Simulation summary

| Formula | System | Method | Remark | Core-level C 1s binding-energy shift (relative to C bonded to 3 H and C in gaseous butanal) [eV] | Initial-state part of the C 1s shift (relative to C bonded to 3 H and C in gaseous butanal) [eV] | Final-state (screening) part of the C 1s shift (relative to C bonded to 3 H and C in gaseous butanal) [eV] |
|---|---|---|---|---|---|---|
| α-cristobalite SiO2(101) with 4.9 single silanols per nm² | C atom (in a molecule with no bond to the surface; bonded to 3 H and C) of intact adsorbed butanal, coverage 0.61 per nm² | r2SCAN ΔSCF on r2SCAN+rVV10 geometries | not checked against measurements; at best metastable, as a reacted form is lower | -0.35 | 0.36 | -0.71 |